Computed values

Crystal; System; Method; Remark; Result
bare Ru(0001); "reaction Ru(acac)3 → Ru(acac)2* + acac* (Ru(acac)3 = tris(acetylacetonato)ruthenium) at a full inhibitor layer of aniline (bound by aniline → C6H6N* + ½ H2; 1.9 per nm²), less one molecule per cell,, 1.57 nm² cell, gas at 10 Pa"; transition-state theory on optB88-vdW//r²SCAN+rVV10; "not checked against measurements; with estimated vibrations"; "Arrhenius activation energy of the reaction from the adsorbed state at 250 °C 0.85 eV; decadic logarithm of the rate coefficient in s⁻¹ for reaction out of the adsorbed state at 250 °C 4.9; log10(forward TOF / s⁻¹) at 250 °C, without the back reaction 4.0"
amorphous MoO3 with 4.1 OH per nm² (a model of molybdenum's native oxide); "reaction [C6H6N]* + Ru(EtCp)2 → EtCp* + [C6H6N]Ru(EtCp) (Ru(EtCp)2 = bis(ethylcyclopentadienyl)ruthenium) at a full inhibitor layer of aniline (bound by aniline + OH* → C6H6N* + H2O; 2.7 per nm²), 1.46 nm² cell, gas at 10 Pa"; transition-state theory on r²SCAN+rVV10; "not checked against measurements; a structure isn't fully relaxed; from a constrained structure, not a true saddle; one patch of a glass that a learned potential made; with estimated vibrations"; "log10 of the attempt frequency for reaction from the adsorbed state in s⁻¹ at 250 °C 13.6; decadic logarithm of the rate coefficient in s⁻¹ for reaction out of the adsorbed state at 250 °C -7.4"
Si(100)-(2×1), with one Cl on each dimer atom; bis(ethylbenzene)molybdenum adsorbed, 1.18 nm² cell; transition-state theory on r²SCAN+rVV10; "not checked against measurements; a structure isn't fully relaxed; an electron probably moves on adsorption"; "Arrhenius activation energy of molecular desorption at 250 °C 1.01 eV; log10 of the attempt frequency for molecular desorption in s⁻¹ at 250 °C 18.1; decadic logarithm of the molecular desorption rate constant in s⁻¹ at 150 °C 6.1; decadic logarithm of the molecular desorption rate constant in s⁻¹ at 250 °C 8.4; decadic logarithm of the molecular desorption rate constant in s⁻¹ at 350 °C 9.9; decadic logarithm of the molecular desorption rate constant in s⁻¹ at 450 °C 11.0"
clean (100)-oriented TiN surface; "reaction [CH3O3S]* + MoCl5 → Cl* + [CH3O3S]MoCl4* at a full inhibitor layer of methanesulfonic acid (bound by MeSO3H → CH3SO3* + ½ H2; 5.6 per nm²), less one molecule per cell,, 1.78 nm² cell, gas at 10 Pa"; transition-state theory on rev-vdW-DF2//r²SCAN+rVV10; "not checked against measurements; each molecule is taken to wait as the bound ion; from a constrained structure, not a true saddle; the adsorbed precursor is ionized, so this holds only at about one per cell; the final products' energy is unknown; with estimated vibrations"; "log10 of the net rate per site in s⁻¹ at 250 °C, for this reaction in the absence of competing ones -31.4; log10 of the net rate per site in s⁻¹ at 400 °C, for this reaction in the absence of competing ones -24.9; log10 of the net rate per site in s⁻¹ at 550 °C, for this reaction in the absence of competing ones -20.8"
(0001) surface of wurtzite CoO bearing 5.7 bridging OH groups per square nanometre, representing cobalt native oxide; "reaction O-H* + HfCl4 → O-HfCl3* + HCl at a full inhibitor layer of 3-hexyne (bound by hexyne + H* → C6H11*; 2.8 per nm²), 1.40 nm² cell, gas at 10 Pa"; transition-state theory on rev-vdW-DF2//r²SCAN+rVV10; "not checked against measurements; from a constrained structure, not a true saddle; the true top may be higher; this method nearly closes the oxide's gap; with estimated vibrations"; "Arrhenius activation energy of the reaction from the adsorbed state at 250 °C 0.82 eV; decadic logarithm of the rate coefficient in s⁻¹ for reaction out of the adsorbed state at 250 °C 3.7; lg of the reactive collision probability at the surface at 250 °C -10.8"
clean W(110); "reaction [C4H9S]* + Si(OH)(OtBu)3 → OH* + [C4H9S]Si(OtBu)3 (Si(OH)(OtBu)3 = tris(tert-butoxy)(hydroxy)silane) at a full inhibitor layer of butanethiol (bound by BuSH → C4H9S* + ½ H2; 6.1 per nm²), less one molecule per cell,, 1.48 nm² cell, gas at 10 Pa"; transition-state theory on r²SCAN+rVV10; "not checked against measurements; a surface atom is drawn up, over an unknown barrier; an inhibitor lifts off the surface, over an unknown barrier; from a constrained structure, not a true saddle; the final products' energy is unknown; the reference layer relaxed to a lower form; with estimated vibrations"; "log10 of the net rate per site in s⁻¹ at 150 °C, for this reaction in the absence of competing ones -106.0; log10 of the net rate per site in s⁻¹ at 250 °C, for this reaction in the absence of competing ones -86.6; log10 of the net rate per site in s⁻¹ at 350 °C, for this reaction in the absence of competing ones -73.4"
clean Pt(111); "tricarbonyl(trimethylenemethane)ruthenium adsorbed on a full inhibitor layer of butanal (bound by butanal → C4H7O* + ½ H2; 5.4 per nm²), 1.67 nm² cell"; r²SCAN+rVV10; "not checked against measurements; the reference layer relaxed to a lower form"; adsorption energy of the intact molecule, negative when bound -0.40 eV
hydroxylated (0001) face of hexagonal wurtzite ZnO with OH in bridging positions at 5.6 groups per nm²; tetrakis(ethylmethylamido)hafnium adsorbed, 1.08 nm² cell; transition-state theory on r²SCAN+rVV10; "not checked against measurements; includes a rearrangement of the surface; the polar slab has an unscreened field"; "Arrhenius activation energy of molecular desorption at 250 °C 3.22 eV; log10 of the attempt frequency for molecular desorption in s⁻¹ at 250 °C 24.9; decadic logarithm of the molecular desorption rate constant in s⁻¹ at 150 °C -13.5; decadic logarithm of the molecular desorption rate constant in s⁻¹ at 250 °C -6.2; decadic logarithm of the molecular desorption rate constant in s⁻¹ at 350 °C -1.2; decadic logarithm of the molecular desorption rate constant in s⁻¹ at 450 °C 2.4"
a-HfO₂ with an OH site density of 6.7 sites/nm²; "reaction C5H10F3OSi* + H* → C5H11F3OSi at a full inhibitor layer of (dimethylamino)dimethyl(3,3,3-trifluoropropyl)silane (bound by SiMe2(C2H4CF3)(NMe2) + H* → SiC5H10F3* + C2H7N; 1.7 per nm²), 1.19 nm² cell"; transition-state theory on ωB97M-V//r²SCAN+rVV10; "r2SCAN+rVV10 missed its lab check on layers' densities and losses; one patch of a glass that a learned potential made"; "activation energy of the forward reaction from the local Arrhenius slope at 250 °C 0.85 eV; 250 °C rate constant in the forward direction, as log10(k/s⁻¹) 4.6; log10 of the back-reaction rate constant in s⁻¹ at 250 °C 12.8; −kB d ln k_des/d(1/T) of the gaseous product at 250 °C 1.63 eV; log10 of the desorption rate constant of the gaseous product in s⁻¹ at 250 °C 3.8"
methylated amorphous SiO2 (a model of SiOCH), with 2.8 Si-CH3 and 1.4 OH per nm²; "reaction O-H* + Si(NCO)4 → O-Si(NCO)3* + HNCO at a full inhibitor layer of (dimethylamino)trimethylsilane (bound by SiMe3(NMe2) + H* → SiC3H9* + C2H7N; 0.7 per nm²), 1.45 nm² cell, gas at 10 Pa"; transition-state theory on ωB97M-V//r²SCAN+rVV10; "not checked against measurements; one patch of a glass that a learned potential made; the slab may have a lower form; with estimated vibrations"; "log10 of the net rate per site in s⁻¹ at 150 °C, for this reaction in the absence of competing ones -15.2; log10 of the net rate per site in s⁻¹ at 250 °C, for this reaction in the absence of competing ones -12.8; log10 of the net rate per site in s⁻¹ at 350 °C, for this reaction in the absence of competing ones -11.2"
hydroxyl-covered hexagonal La₂O₃(0001) (OH coverage 10.0 nm⁻²); reaction O-H* + MoO2Cl2 → O-MoOCl2(OH)*, 1.20 nm² cell, gas at 10 Pa; transition-state theory on rev-vdW-DF2//r²SCAN+rVV10; "this method missed its lab check on sticking probabilities; a higher saddle may lie on the way; includes a surface proton's move; other bonds change too; the product can fall back, so it assumes a further step that takes 1 s; the saddle may be that of another motion; the slab has a lower form; the surface has many forms, and lower ones may exist; with estimated vibrations"; "log10 of the net rate per site in s⁻¹ at 150 °C, for this reaction in the absence of competing ones -8.8; log10 of the net rate per site in s⁻¹ at 250 °C, for this reaction in the absence of competing ones -7.0; log10 of the net rate per site in s⁻¹ at 350 °C, for this reaction in the absence of competing ones -5.8; log10 of the net rate per site in s⁻¹ at 450 °C, for this reaction in the absence of competing ones -5.0"
clean Cu(111); "HfCl4 adsorbed on a full inhibitor layer of imidazole (bound by imidazole → C3H3N2* + ½ H2; 6.1 per nm²), 1.48 nm² cell"; r²SCAN+rVV10; not checked against measurements; adsorption energy of the intact molecule, negative when bound -0.46 eV